{"compound": "I in place of one Cu atom 3.6 Å below the Cu(100) surface", "method": "r²SCAN+rVV10 on rescaled rev-vdW-DF2 geometries", "remark": "the same calculation in rev-vdW-DF2 missed its lab check on pure metals", "substitution energy (I taken from gaseous HI minus ½ H2, Cu returned to solid Cu) [eV]": 2.83, "segregation energy (from the like site 5.4 Å deep, negative if this site is favored) [eV]": 0.16}
{"compound": "bare (101) surface of anatase TiO2", "system": "ordered monolayer of the thiol C11H24OS (R-SH → RS* + H*, R = 11-hydroxyundecyl, H* on a surface anion), 5.17 molecules/nm², 2 per cell", "method": "BEEF-vdW on rev-vdW-DF2 geometries", "remark": "not checked against measurements; protons moved, so the layer isn't quite the equation's product", "reaction energy per molecule (from the uncoated surface and the gas, negative if favourable) [eV]": -1.00}
{"compound": "*CH2CHCH → *CHCHCH + *H on RuAl(100) (Al-terminated)", "method": "rev-vdW-DF2", "C-H distance in the transition state (breaking bond) [Å]": 1.87, "magnitude of the transition state's imaginary frequency (rigid slab) [cm-1]": 761, "net Bader charge on the adsorbate in the transition state [e]": -2.27, "zero-point correction to the forward barrier [eV]": -0.17}
{"compound": "AlN(0001) with a mixed 3:1 NH2:NH3 termination, one group on every top Al atom", "system": "reaction N-H* + butanal → N-(butanal·H)*, 1.00 nm² of surface per supercell", "method": "r²SCAN+rVV10", "remark": "the polar slab has an unscreened field", "Bader charge of the reacting C atom at the transition state [e]": 1.03, "Bader charge of the reacting O atom at the transition state [e]": -1.28}